Ca2SnSiP4 (space group I-4, tetragonal) | WC | mean electron effective mass: 0.60 electron masses
C6H11AuCl2S3 (space group P2_12_12_1, orthorhombic), uniaxially strained by +2% along [001] | optB88-vdW | mean electron effective mass: 1.85 electron masses
Tl2SnBr6 (space group Fm-3m, cubic), fixed Tl2SnCl6 cell | DFT (PBEsol) | mean electron effective mass: 0.16 electron masses
CuGa4AlTe8 (space group P-42m, tetragonal) | rVV10 (remark: doubtful: the gap is so narrow that the bands may be inverted) | mean electron effective mass: 0.07 electron masses
Pb4Cd2O4BrCl3 (space group P1, triclinic), under biaxial strain of -1.5% in the (010) plane | r²SCAN+rVV10 | mean electron effective mass: 0.47 electron masses
orthorhombic InS (space group Pnnm) | hybrid DFT (HSE06) | mean electron effective mass: 0.25 electron masses [experimental value: electron mass 0.4 m_e (orthorhombic)]
C32H26P2O4 (space group P-1) | DFT (LDA) | mean electron effective mass: 2.03 electron masses
Ba2CdB2O6 (space group R-3m) | WC | mean electron effective mass: 0.43 electron masses
chalcopyrite CdSnP2 (space group I-42d, tetragonal) | DFT (PBEsol) | mean electron effective mass: 0.04 electron masses [experimental value: electron mass 0.035 m_e (density-of-states)]
MgZnMo2O8 (space group P2) | mBJ (remark: doubtful: the differences between the cells may be largely numerical noise or rounding) | mean electron effective mass: 1.93 electron masses
Al3GaSe6 (space group Cm, monoclinic), (001) biaxial strain, ε∥ = +3%, ε⊥ = 0 | MGGAC | mean electron effective mass: 0.50 electron masses
HfSn2S6, two-dimensional (2D) nanosheet, biaxial in-plane strain ε = +4.8% | DFT (r2SCAN) | mean electron effective mass: 1.08 electron masses